First-principles data

formula  symmetry  method  result  lab value
TiCo2Zn  No. 225  r²SCAN  ρ 7.86 g/cm3; signed distance to the hull of all other phases (positive above) -33 meV per atom; atomization energy per atom 4.19 eV per atom; N(E_F) 0.44 per eV per atom  -
Hf2TaN3  R3m  r²SCAN  calculated bandgap 0.00 eV  -
TmOCl  No. 166  vdW-DF-cx  ρ 6.59 g/cm3; signed distance to the hull of all other phases (positive above) -113 meV per atom  -
Li3UO4  No. 139  r2SCAN+U  magnetic moment 0.00 μ_B/atom  -
PbGe3S4  Pm  vdW-DF-cx  calculated minimum direct energy gap 1.05 eV  -
ThRu3Si2  No. 191  r²SCAN  volume 16.4 Å^3/atom  -
shandite-type Pd3Pb2Se2  -  PBEsol  PBEsol (∂P/∂T)_V at room temperature 3.36 MPa/K  -
ScMgH4  No. 166  r²SCAN  ρ 2.27 g/cm3; signed distance to the hull of all other phases (positive above) 50 meV per atom; atomization energy per atom 2.97 eV per atom; N(E_F) 0.21 per eV per atom  -
YAl2C2  No. 164  r²SCAN  highest Γ-point phonon frequency without LO–TO splitting 598 cm^-1; minimum optical vibrational frequency 225 cm^-1; r.m.s. frequency √⟨ω²⟩ of the vibrational modes 412 cm^-1  -
B2 RhBe  -  r²SCAN  volume 10.6 Å^3/atom  -
Li4MoO5  P-1  r2SCAN+rVV10  formation energy from the elements -2.32 eV per atom  -
Sb2BrClF4  No. 6  r²SCAN  ρ 3.80 g/cm3; signed distance to the hull of all other phases (positive above) 25 meV per atom; atomization energy per atom 3.32 eV per atom  -
c-Na3SbS4  -  PBEsol  calculated minimum direct energy gap 1.85 eV  -
Na2AlBS4  No. 13  r2SCAN+rVV10  magnetic moment 0.00 μ_B/atom  -
α-Na3PO4  No. 114  r2SCAN, of the electrons alone, at long wavelengths  refr. index 1.504; double refraction 0.001  refractive index 1.508 (at 589 nm, greatest principal value)
NaLi3Pb2  Pnma  r²SCAN  formation energy from the elements -0.34 eV per atom  -